Simulation summary

Task: estimate the PBEsol result for Ge2SiC (Pm) (remark: doubtful: the average over energy may be far from the value at the Fermi level itself, and can even change the other way).
Answer: density of electronic states g(E) within roughly 0.4 eV on either side of the Fermi level 0.108 states/eV per atom

Q: What does r2SCAN+D3(BJ)-ATM+SOC give for the (10-10) face of Nb4V2Mo3 (P-3m1) (film thickness 15.5 Å) (remark: doubtful: it includes the strain energy of another functional's geometry)?
A: The specific surface energy is 3.1 J m⁻².

Task: estimate the HSE12 result for Ni on the Cu site in Sr3Cu2Zn2As4 (P-3m1) (1-in-6 replacement).
Answer: density of electronic states g(E) within roughly 0.4 eV on either side of the Fermi level 0.073 states/eV per atom

Task: estimate the r2SCAN result for a neutral Sn vacancy (site 2 of 4) in Sn5Ge7 (P2) (24-atom cell).
Answer: density of electronic states g(E) within roughly 0.4 eV on either side of the Fermi level 0.251 states/eV per atom

Q: What does PBEsol give for Sc5AgSe8 (I-4m2)?
A: The cell parameter a is 7.871 Å and the cell parameter along the c axis is 11.12 Å.

Task: estimate the r2SCAN result for neutral antisite Zn on the Ga sublattice (site 1 of 3) in Ca2Cu3ZnGa4 (P-4m2) (supercell of 30 atoms).
Answer: density of electronic states g(E) within roughly 0.4 eV on either side of the Fermi level 0.388 states/eV per atom

Q: What does optB88-vdW give for the neutral S vacancy (site 1 of 4) in KV5S8 (C2/m) (supercell of 28 atoms)?
A: The density of electronic states g(E) within roughly 0.4 eV on either side of the Fermi level is 0.739 states/eV per atom, the electron spin polarization in an energy window around EF is 42.93 %, the total spin moment per cell is 19.63 μB and the max. atomic spin moment ms is 2.453 μB.

Q: What does r2SCAN+SOC give for Sn on the In site in Cu5In (P-62m) (1-in-6 replacement) (remark: doubtful: it includes the strain energy of another functional's geometry)?
A: The substitution energy E_sub is 0.2 eV.

Task: estimate the r2SCAN+SOC result for neutral antisite Si on the C sublattice in Nb4C2SiSn (P-6m2) (supercell of 32 atoms).
Answer: density of electronic states g(E) within roughly 0.4 eV on either side of the Fermi level 0.442 states/eV per atom

Task: estimate the LDA result for KNaCd2BiSb (Cm).
Answer: density of electronic states g(E) within roughly 0.4 eV on either side of the Fermi level 0.124 states/eV per atom

Task: estimate the TPSS result for MoGe2 (P6222) (remark: doubtful: it includes the strain energy of another functional's geometry).
Answer: enthalpy of formation -0.2 eV per atom

Q: What does BEEF-vdW give for the (001) face of NbVMo3 (Cmcm) (film thickness 8.8 Å)?
A: The WF is 4.6 eV.

Q: What does PBEsol give for the neutral Mn vacancy in Mg3MnO4 (Cmmm) (32-atom simulation cell, with respect to the elemental phases)?
A: The E_f is 0.2 eV.

Task: estimate the HSE06 result for ZrTiGe2O8 (Cm).
Answer: cell parameter a 11.81 Å, length of lattice vector b 3.801 Å and cell parameter along the c axis 6.715 Å

Q: What does PET-OMat-S (machine-learned potential) give for IrCo4 (I4/m)?
A: The enthalpy of formation is 0.0 eV per atom.

Task: estimate the HSE06 result for the (110) surface of Ca2W2N5 (C2/m) (14.0 Å film).
Answer: calculated energy band gap 0.4 eV